First-principles data

chalcopyrite MgSiP2 (I-42d), Ti substituting for Si, 1 in 8 / evGW0@r2SCAN / calculated largest energy gap near the Fermi level: 2.140 eV / calculated energy separation between the highest filled and lowest empty states: 2.140 eV [experimental value: undoped MgSiP2 (chalcopyrite, I-42d): band gap 2.03 eV (298 K, pseudodirect, E perpendicular to c, photoconductivity)]
hexagonal Co3Ti2Si (P63/mmc), hafnium dopant on a titanium site, 1 in 12 / r2SCAN+rVV10 / density of states N(E) averaged over approximately EF ± 0.4 eV: 0.938 states/eV per atom
monoclinic Zn2CdMgSe4 (Cm) / HSE06 / calculated bandgap: 2.24 eV
orthorhombic Rh3VLa2As4 (C222), lead dopant on an arsenic site (site 2 of 3), 1 in 12 / PBEsol (remark: doubtful: it relaxed to a cell whose proportions differ from the given one's by over 8%) / density of states N(E) averaged over approximately EF ± 0.4 eV: 0.580 states/eV per atom / spin polarization near EF: 13.33 % / total spin moment per cell: 5.069 μB / max. atomic spin moment ms: 1.550 μB
Pd2NiF8 (C2/m), (100) surface, 8.9 Å film / WC (remark: not the ground state; doubtful: it includes the strain energy of another functional's geometry) / specific surface energy: 0.84 J m-2
rhombohedral TaSr3NaO6 (R-3c), neutral vacant strontium site, 44-atom cell / PBEsol / total spin moment per cell: 2 μB / max. atomic spin moment ms: 0.203 μB
rhombohedral Ba2NCl (R-3m), oxygen dopant on a chlorine site, 25% O / vdW-DF-cx / calculated largest energy gap near the Fermi level: 1.234 eV / calculated energy separation between the highest filled and lowest empty states: 0.000 eV
monoclinic WCuO4(001) (P21/c), 5.3 Å film / N12 (remark: not the ground state) / ionization energy: 7.15 eV
rhombohedral AgAuMgSr(11-20) (R3m), 14.0 Å film / HSE06 / vacuum work function: 3.41 eV
tetragonal PdGdSb2(101) (P4/nmm), 8.0 Å film / PBEsol / magnetic moment: 1.75 μB/atom
orthorhombic AgKCO3 (Ibca), sulfur dopant on an oxygen site (4-fold site), 1 in 12 / HSE06 / lattice constant a: 5.932 Å / b: 6.375 Å / unit-cell parameter c: 20.69 Å / average distance from the dopant site to its nearest neighbor: 1.776 Å / volumetric strain based on volume per atom: 7.277 %
orthorhombic Al2SiO5 (Pnnm), silver dopant on an aluminum site (6-fold site), 1 in 8 / PBEsol / calculated largest energy gap near the Fermi level: 2.977 eV / calculated energy separation between the highest filled and lowest empty states: 0.765 eV [experimental value: undoped Al2SiO5 (andalusite, Pnnm): band gap 9.2 eV (300 K, normal-incidence specular reflectance)]
hexagonal CuNiLa2Ge2(11-20) (P-6m2), 4.2 Å film / LDA / density of states N(E) averaged over approximately EF ± 0.2 eV: 0.987 states/eV per atom
monoclinic ZrS3 (P21/m), yttrium dopant on a zirconium site, 1 in 8 / r2SCAN+rVV10 / total spin moment per cell: 0.996 μB / max. atomic spin moment ms: 0.078 μB
monoclinic Hg3ZnCd4Se4Te4 (Cm) / Stillinger-Weber (force field) / volume: 30.1 A^3/atom
rhombohedral Ga5InSb6 (R3), neutral antimony interstitial, 24-atom cell, from the pure elements / mBEEF (remark: doubtful: it includes the strain energy of another functional's geometry) / ΔEf: 3.02 eV